crystal & symmetry & theory & remark & energy of mixing from In4PAsSb2 and Al4PAsSb2 in the Pm structure [meV/atom] \\
\hline
Al5As2In3P2Sb4 & Cm, #8 & revPBE & doubtful: it includes the strain energy of another functional's geometry & 24.81 \\